Calculated properties

We ran r2SCAN+SOC on C20H19NO4S in P1 and found that its magnitude of the valence-band spin splitting is 0.00 meV and its spin-splitting energy ΔE (CB) is 0.00 meV.
We ran r2SCAN+SOC on RbPbCuS2 in P2/c and found that its magnitude of the valence-band spin splitting is 0.00 meV, its linear spin-splitting coefficient for holes is 0.00 eV Å, its spin-splitting energy ΔE (CB) is 0.00 meV and its linear spin-splitting coefficient of the conduction band is 0.00 eV Å.
When triclinic B1 O4 V1 in P-1, #2 is calculated with r2SCAN+SOC, the magnitude of the valence-band spin splitting is 0.00 meV, the linear spin-splitting coefficient for holes is 0.00 eV Å, the spin-splitting energy ΔE (CB) is 0.00 meV and the linear spin-splitting coefficient of the conduction band is 0.00 eV Å.
We ran r2SCAN+SOC on GeSeBr2 in Pnna and found that its magnitude of the valence-band spin splitting is 0.00 meV, its linear spin-splitting coefficient for holes is 0.00 eV Å, its spin-splitting energy ΔE (CB) is 0.00 meV and its linear spin-splitting coefficient of the conduction band is 0.00 eV Å.